Relaxed structures from a DFT study of the reaction Ga (adatom) + As (top layer) → Ga (top layer) + As (adatom) (incorporation of an adatom) on clean Si(001)-2×1, with its top layer of As

They can include metastable forms and reference structures, such as a clean host or a free molecule. Learned potentials proposed many of the starting structures, and made any amorphous part.

A slab (As16GaH32Si96, net moment 1 μB), relaxed in r2SCAN+rVV10 with the first 64 atoms held:
145
Lattice="15.3748 0 0 0 15.3748 0 0 0 25" pbc="T T F"
H 1.922 0.789 6
H 5.766 0.789 6
H 9.609 0.789 6
H 13.453 0.789 6
H 1.922 3.055 6
H 5.766 3.055 6
H 9.609 3.055 6
H 13.453 3.055 6
H 1.922 4.633 6
H 5.766 4.633 6
H 9.609 4.633 6
H 13.453 4.633 6
H 1.922 6.899 6
H 5.766 6.899 6
H 9.609 6.899 6
H 13.453 6.899 6
H 1.922 8.476 6
H 5.766 8.476 6
H 9.609 8.476 6
H 13.453 8.476 6
H 1.922 10.742 6
H 5.766 10.742 6
H 9.609 10.742 6
H 13.453 10.742 6
H 1.922 12.32 6
H 5.766 12.32 6
H 9.609 12.32 6
H 13.453 12.32 6
H 1.922 14.586 6
H 5.766 14.586 6
H 9.609 14.586 6
H 13.453 14.586 6
Si 1.922 1.922 6.968
Si 5.766 1.922 6.968
Si 9.609 1.922 6.968
Si 13.453 1.922 6.968
Si 1.922 5.766 6.968
Si 5.766 5.766 6.968
Si 9.609 5.766 6.968
Si 13.453 5.766 6.968
Si 1.922 9.609 6.968
Si 5.766 9.609 6.968
Si 9.609 9.609 6.968
Si 13.453 9.609 6.968
Si 1.922 13.453 6.968
Si 5.766 13.453 6.968
Si 9.609 13.453 6.968
Si 13.453 13.453 6.968
Si 0 1.922 8.327
Si 3.844 1.922 8.327
Si 7.687 1.922 8.327
Si 11.531 1.922 8.327
Si 0 5.766 8.327
Si 3.844 5.766 8.327
Si 7.687 5.766 8.327
Si 11.531 5.766 8.327
Si 0 9.609 8.327
Si 3.844 9.609 8.327
Si 7.687 9.609 8.327
Si 11.531 9.609 8.327
Si 0 13.453 8.327
Si 3.844 13.453 8.327
Si 7.687 13.453 8.327
Si 11.531 13.453 8.327
Si 3.888 0 9.684
Si 7.645 0 9.685
Si 11.574 0 9.685
Si 15.331 0 9.684
Si 3.878 3.838 9.672
Si 7.66 3.849 9.695
Si 11.559 3.849 9.695
Si 15.34 3.838 9.672
Si 3.885 7.687 9.681
Si 7.645 7.688 9.689
Si 11.573 7.688 9.689
Si 15.334 7.687 9.681
Si 3.877 11.537 9.67
Si 7.66 11.526 9.694
Si 11.559 11.526 9.694
Si 15.341 11.537 9.67
Si 1.922 0.001 10.932
Si 9.609 -0.001 10.939
Si 1.922 3.843 10.931
Si 1.922 7.687 10.933
Si 9.609 7.689 10.949
Si 1.922 11.533 10.932
Si 9.609 3.889 10.993
Si 9.609 11.487 10.992
Si 5.754 3.826 11.121
Si 13.465 3.826 11.121
Si 5.759 7.684 11.147
Si 13.459 7.684 11.147
Si 5.752 11.553 11.118
Si 13.466 11.553 11.118
Si 5.766 0.001 11.153
Si 13.452 0.001 11.153
Si 1.922 1.922 12.228
Si 9.609 1.929 12.237
Si 1.922 5.764 12.228
Si 1.922 9.61 12.227
Si 9.609 13.445 12.24
Si 1.922 13.454 12.227
Si 9.609 5.826 12.328
Si 9.609 9.552 12.329
Si 5.739 5.731 12.529
Si 13.479 5.731 12.529
Si 5.724 9.645 12.514
Si 13.494 9.645 12.514
Si 5.762 1.924 12.564
Si 13.456 1.924 12.565
Si 5.762 13.452 12.564
Si 13.457 13.452 12.564
Si 0.172 1.924 13.743
Si 3.671 1.923 13.743
Si 7.854 1.926 13.747
Si 11.364 1.925 13.747
Si 0.171 5.763 13.738
Si 3.673 5.763 13.737
Si 0.173 9.612 13.74
Si 3.67 9.611 13.74
Si 0.173 13.453 13.743
Si 3.671 13.452 13.743
Si 7.853 13.453 13.749
Si 11.365 13.453 13.75
Si 7.77 5.765 13.766
Si 11.448 5.765 13.766
Si 7.75 9.616 13.752
Si 11.468 9.615 13.752
As 0.643 0 15.17
As 3.2 0 15.169
As 8.331 0.002 15.176
As 10.887 0.001 15.176
As 0.643 3.845 15.169
As 3.2 3.845 15.169
As 8.325 3.85 15.177
As 10.893 3.849 15.177
As 0.634 7.687 15.162
As 3.209 7.686 15.162
As 7.394 7.686 15.196
As 11.825 7.684 15.196
As 0.643 11.531 15.169
As 3.2 11.531 15.169
As 8.326 11.517 15.184
As 10.892 11.517 15.184
Ga 9.609 8.296 16.034
